Formula	Symmetry	Method	Result
Sr3Pt2Bi4	C2/m, no. 12	r²SCAN+rVV10	mean Sr Bader volume 20.8 Å3; mean Pt Bader volume 25.1 Å3; mean Bi Bader volume 37.7 Å3
ZrCo2RuB	P4/mmm	DFT (r2SCAN)	mean Zr Bader volume 12.7 Å3; mean Co Bader volume 12.6 Å3; mean Ru Bader volume 16.9 Å3; mean B Bader volume 7.2 Å3
Ti2PtCuGa2	P-6m2, no. 187	DFT (r2SCAN)	mean Ti Bader volume 10.7 Å3; mean Pt Bader volume 22.5 Å3; mean Cu Bader volume 15.8 Å3; mean Ga Bader volume 15.1 Å3
PuS2	P4/nmm, no. 129	DFT (r2SCAN)	mean Pu Bader volume 18.6 Å3; mean S Bader volume 21.6 Å3
LaMg2Au4In	R-3m, no. 166	DFT (r2SCAN)	mean La Bader volume 22.4 Å3; mean Mg Bader volume 6.5 Å3; mean Au Bader volume 29.4 Å3; mean In Bader volume 18.4 Å3
Ti11Co4Ga9	Cmmm, no. 65	DFT (r2SCAN)	mean Ti Bader volume 11.1 Å3; mean Co Bader volume 15.8 Å3; mean Ga Bader volume 18.6 Å3
HfPdIn	P-62m	DFT (r2SCAN)	mean Hf Bader volume 15.2 Å3; mean Pd Bader volume 22.1 Å3; mean In Bader volume 19.9 Å3
Fe3(BO3)F3	P6_3/m, no. 176	r²SCAN+U	mean Fe Bader volume 9.7 Å3; mean B Bader volume 1.6 Å3; mean O Bader volume 13.3 Å3; mean F Bader volume 13.6 Å3